DFT results

compound  symmetry  theory  remark  highest Γ-point phonon frequency [cm-1]
Ba2LuO3Cl  P4/nmm  DFT (PBEsol)  without LO-TO splitting  580
PtZrSe<sub>3</sub>Te  P3m1  rev-vdW-DF2  without LO-TO splitting  243